Simulation summary

Heusler Rh2MnSn (space group Fm-3m) / r2SCAN / number of electrons in occupied 4d states per Rh atom: 8.5 / barycentre of the filled part of the Rh 4d band referenced to the Fermi energy: -2.96 eV / number of electrons in occupied 3d states per Mn atom: 5.5 / barycentre of the filled part of the Mn 3d band referenced to the Fermi energy: -3.11 eV / number of electrons in occupied 5s states per Sn atom: 1.3 / barycentre of the filled part of the Sn 5s band referenced to the Fermi energy: -8.92 eV
Na2PTe3 (space group C2/m, no. 12) / r2SCAN+rVV10 / number of electrons in occupied 3p states per P atom: 3.2 / P 3p-band center vs. VBM (occupied states): -5.70 eV / number of electrons in occupied 5s states per Te atom: 1.8 / Te 5s-band center vs. VBM (occupied states): -10.41 eV / number of electrons in occupied 5p states per Te atom: 4.6 / Te 5p-band center vs. VBM (occupied states): -1.82 eV
GeHTe (space group P-1, no. 2) / r2SCAN+rVV10 / number of electrons in occupied 4s states per Ge atom: 1.7 / Ge 4s-band center vs. VBM (occupied states): -7.84 eV / number of electrons in occupied 4p states per Ge atom: 2.3 / number of electrons in occupied 1s states per H atom: 1.0 / H 1s-band center vs. VBM (occupied states): -6.53 eV / number of electrons in occupied 5s states per Te atom: 1.8
CsRb2Mn3Cl9 (space group R-3m, no. 166) / r2SCAN+U+rVV10 / number of electrons in occupied 5p states per Cs atom: 6.0 / Cs 5p-band center vs. VBM (occupied states): -6.69 eV / number of electrons in occupied 4p states per Rb atom: 6.0 / Rb 4p-band center vs. VBM (occupied states): -9.54 eV / number of electrons in occupied 3d states per Mn atom: 5.2 / Mn 3d-band center vs. VBM (occupied states): -2.78 eV
Pt2AgZn6 (space group C2/m, no. 12) / r2SCAN / number of electrons in occupied 5d states per Pt atom: 9.4 / barycentre of the filled part of the Pt 5d band referenced to the Fermi energy: -3.57 eV / number of electrons in occupied 4d states per Ag atom: 9.8 / barycentre of the filled part of the Ag 4d band referenced to the Fermi energy: -5.52 eV / number of electrons in occupied 3d states per Zn atom: 10 / barycentre of the filled part of the Zn 3d band referenced to the Fermi energy: -7.78 eV
ZrGa3Al2 (space group Cmmm, no. 65) / r2SCAN / number of electrons in occupied 3p states per Al atom: 1.9 / barycentre of the filled part of the Al 3p band referenced to the Fermi energy: -4.71 eV
Ba8As4OF2 (space group I4/mmm, no. 139) / r2SCAN+rVV10 / number of electrons in occupied 5p states per Ba atom: 5.9 / Ba 5p-band center vs. VBM (occupied states): -13.40 eV / number of electrons in occupied 4s states per As atom: 1.8 / As 4s-band center vs. VBM (occupied states): -8.86 eV / number of electrons in occupied 4p states per As atom: 4.9 / As 4p-band center vs. VBM (occupied states): -0.86 eV
KLiZrCl6 (space group P-31c) / r2SCAN+rVV10 / number of electrons in occupied 3p states per K atom: 6.0 / K 3p-band center vs. VBM (occupied states): -10.84 eV / number of electrons in occupied 4d states per Zr atom: 2.3 / number of electrons in occupied 3p states per Cl atom: 5.5 / Cl 3p-band center vs. VBM (occupied states): -1.12 eV
RuIr5 (space group Cmmm, no. 65) / r2SCAN / number of electrons in occupied 4d states per Ru atom: 7.2 / barycentre of the filled part of the Ru 4d band referenced to the Fermi energy: -3.40 eV / number of electrons in occupied 5d states per Ir atom: 7.8 / barycentre of the filled part of the Ir 5d band referenced to the Fermi energy: -3.97 eV
Ni2FeSe4 (space group C2/m) / r2SCAN / number of electrons in occupied 3d states per Ni atom: 8.6 / barycentre of the filled part of the Ni 3d band referenced to the Fermi energy: -2.58 eV / number of electrons in occupied 3d states per Fe atom: 6.4 / barycentre of the filled part of the Fe 3d band referenced to the Fermi energy: -3.72 eV / number of electrons in occupied 4p states per Se atom: 4.6 / barycentre of the filled part of the Se 4p band referenced to the Fermi energy: -3.72 eV
Ba2In4Ga3Ge (space group P-4m2, no. 115) / r2SCAN / number of electrons in occupied 4s states per Ga atom: 1.2 / barycentre of the filled part of the Ga 4s band referenced to the Fermi energy: -6.33 eV / number of electrons in occupied 4p states per Ga atom: 2.4 / barycentre of the filled part of the Ga 4p band referenced to the Fermi energy: -2.84 eV / number of electrons in occupied 4s states per Ge atom: 1.5 / barycentre of the filled part of the Ge 4s band referenced to the Fermi energy: -8.14 eV
TlCdVBr6 (space group C2, no. 5) / r2SCAN+U+rVV10 / number of electrons in occupied 6s states per Tl atom: 2.0 / Tl 6s-band center vs. VBM (occupied states): -3.36 eV / number of electrons in occupied 6p states per Tl atom: 0.8 / number of electrons in occupied 4d states per Cd atom: 10 / Cd 4d-band center vs. VBM (occupied states): -7.44 eV / number of electrons in occupied 3d states per V atom: 3.4
Y4Rh2Zn (space group P4/mmm, no. 123) / r2SCAN / number of electrons in occupied 4d states per Y atom: 2.1 / barycentre of the filled part of the Y 4d band referenced to the Fermi energy: -2.06 eV / number of electrons in occupied 4d states per Rh atom: 8.4 / barycentre of the filled part of the Rh 4d band referenced to the Fermi energy: -2.59 eV / number of electrons in occupied 3d states per Zn atom: 9.9 / barycentre of the filled part of the Zn 3d band referenced to the Fermi energy: -7.55 eV
Sr3Fe2RuO9 (space group P4/mmm, no. 123) / r2SCAN+U / number of electrons in occupied 3d states per Fe atom: 5.7 / barycentre of the filled part of the Fe 3d band referenced to the Fermi energy: -5.80 eV / number of electrons in occupied 4d states per Ru atom: 5.6 / barycentre of the filled part of the Ru 4d band referenced to the Fermi energy: -4.81 eV / number of electrons in occupied 2p states per O atom: 5.1 / barycentre of the filled part of the O 2p band referenced to the Fermi energy: -2.94 eV
LaZrNi2P2 (space group P-3m1, no. 164) / r2SCAN / number of electrons in occupied 3d states per Ni atom: 8.9 / barycentre of the filled part of the Ni 3d band referenced to the Fermi energy: -2.28 eV / number of electrons in occupied 3p states per P atom: 3.9 / barycentre of the filled part of the P 3p band referenced to the Fermi energy: -4.11 eV
C16H6F10N2 (space group P-1) / r2SCAN+rVV10 / number of electrons in occupied 2p states per C atom: 2.4 / C 2p-band center vs. VBM (occupied states): -5.86 eV / number of electrons in occupied 1s states per H atom: 0.6 / H 1s-band center vs. VBM (occupied states): -4.84 eV / number of electrons in occupied 2p states per N atom: 3.5 / N 2p-band center vs. VBM (occupied states): -3.81 eV